Calculated properties

We ran RPBE on diffusion of the pair of substitutional Ru and a vacancy on Al sites along the Σ3 (112)[1-10] symmetric tilt grain boundary in CsCl-type IrAl (remark: not checked against measurements; the defect's lowest form includes an antisite, and might come apart; not relaxed in its magnetic state) and found that its segregation energy relative to the same defect in bulk IrAl (negative = favourable) is -0.50 eV.